Simulation summary

Q: What does SCAN give for rock-salt SnSe in Fm-3m (remark: doubtful: the k-points may have missed a band edge, or a crossing of bands)?
A: The calculated energy gap between occupied and unoccupied states is 0.105 eV.

Q: What does PBE+D3(BJ) give for a neutral Sb self-interstitial (Sb_i) in diantimony tritelluride (Sb2Te3) in No. 62 (periodic cell with 40 atoms)?
A: The calculated energy gap between occupied and unoccupied states is 0.000 eV.

Task: estimate the PBE result for a neutral O vacancy (V_O) (next to 2 Zr) in ordered BaZr0.5Ti0.5O3 in No. 99 (periodic cell with 40 atoms).
Answer: calculated energy gap between occupied and unoccupied states 0.000 eV

Task: estimate the PBEsol0 result for a Cl substitutional on O (Cl_O) (site 4 of 4) in ordered Mg0.5Zn0.5WO4 in No. 3 (1 out of 16).
Answer: calculated energy gap between occupied and unoccupied states 2.608 eV, net spin magnetisation per cell 1 μB and maximum local spin moment 0.355 μB